{"compound": "Sc2Pt2In", "space_group": "Immm", "method": "r2SCAN", "mean Bader charge on scandium atoms [e]": 1.63, "mean Bader charge on platinum atoms [e]": -1.68, "mean Bader charge on indium atoms [e]": 0.11}
{"compound": "HfZrCu", "space_group": "P4/mmm", "method": "r2SCAN", "minimum hafnium–copper bond distance d_min [Å]": 2.83, "minimum zirconium–copper bond distance d_min [Å]": 2.86}
{"compound": "Ti4Ir7Sn6", "space_group": "Im-3m", "method": "r2SCAN", "minimum iridium–tin bond distance d_min [Å]": 2.60, "minimum titanium–iridium bond distance d_min [Å]": 2.98}
{"compound": "Pd5Pt4Zn4", "space_group": "I4/m", "method": "r2SCAN", "remark": "metallic, and in good metals electrons carry most of the heat", "ratio of bulk modulus to shear modulus": 3.89, "P-wave velocity VP [km s⁻¹]": 4.28, "vt [km s⁻¹]": 1.87, "Debye-averaged speed of sound [km s⁻¹]": 2.11, "θ_Debye [K]": 258, "amorphous limit of the lattice thermal conductivity [W/m·K]": 0.75}
{"compound": "Ti2TaMn2", "space_group": "Cmcm", "method": "r2SCAN", "product of resistivity and electron mean free path along the least favourable axis [×10⁻¹⁶ Ω m²]": 28.9, "spin polarization P of the electric current [%]": -5}
{"compound": "NiMn2O4", "space_group": "Fdd2", "method": "r2SCAN+U", "max. atomic-sphere spin moment ms [Bohr magnetons]": 3.32, "average spin splitting in the highest 1 eV of occupied states [eV]": 0.083, "mean spin-splitting energy over the first 1 eV of the unoccupied bands [eV]": 0.028, "energy difference E_non-AM − EAM between the most stable non-altermagnetic and altermagnetic orders [meV per magnetic atom]": 1.8}
{"compound": "AuZn5Ga2", "space_group": "Cm", "method": "r2SCAN", "EFG Vzz (Ga) [×10²¹ V/m²]": 8.03, "Ga-site field-gradient asymmetry parameter": 0.48, "Ga NQCC (absolute value) [MHz]": 33.2, "highest zero-field quadrupole resonance frequency of the Ga nuclei [MHz]": 17.2}
{"compound": "La2ScPt3Si4", "space_group": "P-4m2", "method": "r2SCAN", "R at λ = 450 nm [%]": 47, "R at λ = 550 nm [%]": 43, "R at λ = 633 nm [%]": 50, "R at λ = 650 nm [%]": 50}